Calculated properties

* ordered Si0.5Sn0.5 [#15]: r²SCAN average distance from the Sn site to its 4 nearest neighbors 2.778 Å
* GeSn2N4 [#11]: LDA average distance from the Sn site to its 4 nearest neighbors 2.014 Å